At the PET-MAD-S 1.6 (machine-learned potential) level, the (001) surface of Ta (Im-3m) (9.8 Å film) shows a surface energy of 2.80 J/m2. In the lab, Ta (bcc, Im-3m) shows a mean surface energy of 2.8 J/m².
According to PET-OMAD-S (machine-learned potential), zinc-blende CdSe (F-43m) has a bulk modulus of 51 GPa. Experiment gives CdSe (P63mc) a bulk modulus of 53 GPa.
At the WC level, the (001) surface of MnP-type PdSi (Pnma) (15.4 Å film) shows a density of states within about 0.2 eV of the Fermi level of 0.381 states/eV per atom.
According to DFT-PBEsol, a 2D form of Hf3Se8V (remark: doubtful) has a work function of 5.26 eV.
According to vdW-DF-C09, a neutral vacant Sn site (6-fold site) in γ-N4Sn3 (calculated in a cell of 28 atoms) has a net spin moment of the cell of 4 μB and a largest spin moment on one atom of 0.531 μB.
At the r2SCAN+D3(BJ) level, a neutral O vacancy (next to 4 Al) in Al4SnO8 (C2/m) (39-atom cell, from the pure elements) shows a formation energy of 7.29 eV.
According to optB86b-vdW, a 2D form of 3R-MoSe2 (1-layer-thick film) has an electron affinity of 3.92 eV.
According to revPBE, Mg substituting for Cd (12-fold site) in KCd13 (Fm-3c) (1 in 26) (remark: doubtful: the k-mesh, or the interpolation on it, may be too coarse) has a density of states within about 0.4 eV of the Fermi level of 0.229 states/eV per atom.